First-principles data

Task: estimate the rMS-RPBEl result for SrTl in Pm-3m.
Answer: DOS near E_F (about ±0.2 eV) 0.545 states/eV per atom and Fermi velocity averaged over the Fermi surface 8.449 10⁵ m/s

Q: What does MACE-MPA-0 (machine-learned potential) give for antimony-site silicon (Si_Sb) in BeNaSb in P63/mmc (on 1 of 8 sublattice sites)?
A: The substitutional energy is 1.10 eV.

Task: estimate the optPBE-vdW result for Ta2HfTe6 in C2/m (remark: without LO-TO splitting).
Answer: maximum zone-center phonon frequency (no LO-TO splitting) 196 1/cm

Task: estimate the HSE12 result for the (11-20) face of Sn2Rh4YCa in P-6m2 (8.9-Å-thick slab).
Answer: computed band-gap energy 0.00 eV

Task: estimate the AM05 result for the (10-10) face of ZnPd2Y3 in P-3m1 (4.3-Å-thick slab).
Answer: DOS near E_F (about ±0.2 eV) 0.859 states/eV per atom

Q: What does PET-MAD-S 1.6 (machine-learned potential) give for FrTl2Cl3 in I4/mmm?
A: The ΔE_f is -1.51 eV atom⁻¹.

Q: What does PBEsol give for the (010) face of Zn6HfSc5 in Cmmm (7.0-Å-thick slab)?
A: The work function φ is 3.94 eV.

Task: estimate the r2SCAN result for carbon-site phosphorus (P_C) (site 5 of 6) in MoTa3Si2C6 in P3m1 (on 1 of 24 sublattice sites).
Answer: DOS near E_F (about ±0.4 eV) 0.381 states/eV per atom

Task: estimate the BEEF-vdW result for a neutral missing silicon atom (V_Si) (site 4 of 5) in ordered Sn0.5Si2.5Ge2C in P1 (periodic cell with 24 atoms).
Answer: DOS near E_F (about ±0.4 eV) 0.148 states/eV per atom

Q: What does HSE03 give for a (100) film of Y2HfGa2 (about 14 Å thick (on the ordered crystal's own axes), with Al for the outermost Ga)?
A: The DOS near E_F (about ±0.2 eV) is 0.921 states/eV per atom.

Q: What does r2SCAN give for GaZn3Ni3 in R-3m?
A: The DOS near E_F (about ±0.4 eV) is 0.404 states/eV per atom.

Q: What does r²SCAN+SOC give for ordered Cd1.5Hg2.5BeSTe4 in Pm (remark: doubtful: it includes the strain energy of another functional's geometry)?
A: The Cd4BeSTe4–Hg4BeSTe4 mixing energy (R3m endmembers as reference) is -2.404 meV atom⁻¹.

Q: What does PBEsol give for Ta substituting for Y in YAlO3 in Pnma (1 in 8)?
A: The total magnetic moment per cell is 2 μB and the highest spin moment of any atom is 1.017 μB.

Q: What does HSE06 give for GaHg2CsTe4 in I222?
A: The computed direct gap E_g,dir is 2.063 eV and the directionally averaged hole effective mass (harmonic mean) is 0.955 m_0.

Task: estimate the AM05 result for MgAsTe2Br in C2/m.
Answer: ΔE_f -0.59 eV atom⁻¹

Task: estimate the BEEF-vdW result for ordered HfTa0.5Nb0.5C2 in R-3m.
Answer: DOS near E_F (about ±0.4 eV) 0.295 states/eV per atom

Task: estimate the r²SCAN+D3(BJ) result for RuI3 in P63/mcm (remark: doubtful: the cell's symmetry or starting geometry may have kept it from a lower structure).
Answer: DOS near E_F (about ±0.4 eV) 0.881 states/eV per atom

Q: What does PBEsol give for Sr3Al2MoO9 in P-3m1?
A: The bulk modulus K is 171 GPa.

Task: estimate the r2SCAN result for Li substituting for Al in θ-Al2Cu in I4/mcm (25% Li).
Answer: DOS near E_F (about ±0.4 eV) 0.270 states/eV per atom

Task: estimate the SOGGA11 result for Cr substituting for Ru in RuAl6 in Cmcm (1 in 4).
Answer: DOS near E_F (about ±0.4 eV) 0.274 states/eV per atom

Q: What does r2SCAN give for NiZrTiSi3 in Pm?
A: The DOS near E_F (about ±0.4 eV) is 0.562 states/eV per atom.

Task: estimate the rMGGAC result for BaPbAl4O8 in Pm (remark: doubtful).
Answer: directionally averaged hole effective mass (harmonic mean) 2.420 m_0

Q: What does PBEsol give for a nanosheet of Ta2PtS2Se4 (remark: doubtful)?
A: The work function φ is 5.25 eV.

Task: estimate the r²SCAN+rVV10 result for the (11-20) face of dizirconium carbide in R-3m (8.3-Å-thick slab).
Answer: work function φ 3.10 eV

Q: What does WC give for the (100) surface of MnZn2N3 in Cmc21 (4.7 Å film) (remark: not the ground state)?
A: The magnetic moment per atom is 0.30 μB per atom.

Task: estimate the r2SCAN result for a neutral missing lithium atom (V_Li) in ZrLi2Na2O4 in C2/m (supercell size: 27 atoms, reference: pure elements).
Answer: defect formation energy 4.69 eV

Q: What does r2SCAN give for titanium-site indium (In_Ti) in ordered BaZr0.5Ti0.5O3 in Fm-3m (on 1 of 4 sublattice sites) (remark: doubtful)?
A: The total magnetic moment per cell is 0.337 μB and the highest spin moment of any atom is 0.028 μB.

Task: estimate the r2SCAN result for a neutral missing tellurium atom (V_Te) (7-fold site) in MnK6Te4 in P63mc (periodic cell with 44 atoms).
Answer: displacement d_max of the most displaced host atom 0.305 Å

Task: estimate the HISS result for Al2GaCr in I4/mmm.
Answer: DOS near E_F (about ±0.4 eV) 0.214 states/eV per atom and highest spin moment of any atom 3.533 μB

Task: estimate the PBEsol result for K2FrAs in Fm-3m.
Answer: electron effective mass 0.08 m_0

Task: estimate the PBEsol result for Sn substituting for Ge in Hf2GeSb in P63/mmc (1 in 8).
Answer: DOS near E_F (about ±0.4 eV) 0.474 states/eV per atom

Task: estimate the r2SCAN result for the (110) face of Fe4RuZr5 in P4/mmm (4.5-Å-thick slab).
Answer: DOS near E_F (about ±0.2 eV) 1.037 states/eV per atom, spin polarization around the Fermi energy -46.84 % and highest spin moment of any atom 2.519 μB